Computed values

compound  system  functional  remark  result
Ga_i near the amorphous SiO₂/amorphous InGaZnO₄ interface, model 2  depth of 2.3 Å in amorphous SiO₂ from interface 2, 5 O neighbor(s) in charge state +3, 1 O neighbor(s) in charge state +1  HSE06  one site in one model; one charge is only metastable; not converged with the cell's size; an unsure charge correction; its depth differs with its charge; this method missed its lab check  transition level above valence band of amorphous SiO2 (+3/+1) 3.72 eV; transition level below conduction band of amorphous SiO2 (+3/+1) 3.75 eV
an O vacancy near the interface of amorphous SiO2 on β-Ga2O3(010)  5.3 Å into the β-Ga2O3 from interface 1, at a site bonded to 3 Ga  HSE06  one site in one model; a metastable level; this method missed its lab check  transition level above valence band of amorphous SiO2 (+1/0) 2.99 eV; transition level below conduction band of amorphous SiO2 (+1/0) 4.48 eV